{"compound": "As2 Co1 Ge4", "space_group": "P-3m1, No. 164", "method": "r2SCAN meta-GGA", "ΔHf [eV per atom]": 0.12}
{"compound": "LaBe3H9", "space_group": "C2221", "method": "r2SCAN meta-GGA", "clamped-ion permittivity ε∞ computed with the r2SCAN functional": 3.51}
{"compound": "C1 Mo2 Nb3 Si3(10-10)", "space_group": "P63/mcm, No. 193", "method": "r2SCAN meta-GGA", "workfunction [eV]": 4.78}
{"compound": "Mo5 N9", "space_group": "P-6m2, No. 187", "method": "r2SCAN meta-GGA", "bulk modulus B [GPa]": 352}
{"compound": "epsilon-ZrH2(101)", "method": "r2SCAN meta-GGA", "surface energy [J/m²]": 1.38}
{"compound": "Ag1 K1 S2 Se1 Zr1", "space_group": "P21/m, No. 11", "method": "r2SCAN meta-GGA", "crystallographic density Dx [g cm⁻³]": 4.33, "E_hull (compound itself excluded from the hull) [meV/atom]": -19, "cohesive energy Ec [eV per atom]": 4.34}
{"compound": "Ba7Ir2O13", "space_group": "C2", "method": "r2SCAN meta-GGA", "bulk modulus B [GPa]": 75}
{"compound": "Tl12Ru12O41", "space_group": "I-4m2", "system": "neutral O vacancy, O-rich", "method": "r2SCAN meta-GGA", "defect formation energy [eV]": 0.56}
{"compound": "As6 Ge4 Hg1 In4 Si5", "space_group": "Pmn21, No. 31", "method": "r2SCAN meta-GGA", "ΔHf [eV per atom]": -0.10}
{"compound": "Bi2 In7 Se12", "space_group": "R-3m, No. 166", "method": "r2SCAN+rVV10", "total magnetic moment per atom [μ_B/atom]": 0.00}
{"compound": "Ga1 La3 S7 Zn1", "space_group": "P63, No. 173", "method": "r2SCAN+rVV10", "V/N [Å³/atom]": 23.0}
{"compound": "B2 C12 Cs1", "space_group": "P6/m, No. 175", "method": "r2SCAN meta-GGA", "ΔHf [eV per atom]": -0.03}